Formula; Symmetry; System; Theory; Remark; Result
monoclinic GeNa₄OS₅Si; Cm, no. 8; -; GGA-PBE; -; atomic volume 23.3 Å³/atom
FePS₃; -; neutral vacancy on the Fe sublattice (V_Fe) in a sheet, 30-atom simulation cell; HSEsol; -; E_vac − E_VBM 6.26 eV
triclinic Sb₄SeTe₅; P1, no. 1; neutral Se-on-Te antisite defect (Se_Te) (site 5 of 5), 30-atom simulation cell; PBE+D3(BJ); -; "mean outward NN displacement Δr around the defect -0.086 Å; maximum host-atom displacement 0.116 Å"
triclinic Al₂As₂GaP; P1, no. 1; -; HSE06@PBE; -; calculated band gap 2.05 eV
rhombohedral NiPt; R3̄m, no. 166; (112̄0) slab, d_slab = 4.0 Å; MEAM (force field); -; surface energy per unit area 1.98 J/m2
trigonal C₄Si₃Ta; P3m1, no. 156; neutral vacancy on the Ta sublattice (V_Ta), 32-atom simulation cell; r²SCAN; doubtful; electronic density of states near the Fermi level (within about 0.4 eV) 0.147 states/eV per atom
orthorhombic S₃Sn₂Te; Ima2, no. 46; N replacing S (N_S) (site 1 of 2), 1 of 12 replaced; r²SCAN; doubtful; substitution energy 2.44 eV
B3 OZn; -; (1 1 0) slab, d_slab = 11.3 Å; r²SCAN; -; "mean nearest-neighbor separation 1.934 Å; slab thickness between the outermost nuclei 9.671 Å; smallest interatomic separation 1.857 Å"
cubic Laves phase Ir₂Sc; -; Mg replacing Sc (Mg_Sc), 1 of 8 replaced; PET-OMAD-S (machine-learned potential); -; substitution energy 1.54 eV
monoclinic FeNiP₄; P2/m, no. 10; -; DFT-LDA; -; magnetization M 0.09 μ_B/atom
monoclinic Bi₂S₃Sb₂Te₃; Cm, no. 8; Sn replacing Bi (Sn_Bi) (next to 6 S), 1 of 6 replaced; r2SCAN0; doubtful; "total spin magnetic moment of the cell 0.000 Bohr magnetons; largest atomic spin magnetic moment 0.000 Bohr magnetons"
jadeite (NaAlSi2O6); C2/c; neutral Al vacancy, 40-atom cell; GGA-PBEsol; -; "total spin magnetic moment of the cell 3 Bohr magnetons; largest atomic spin magnetic moment 0.325 Bohr magnetons"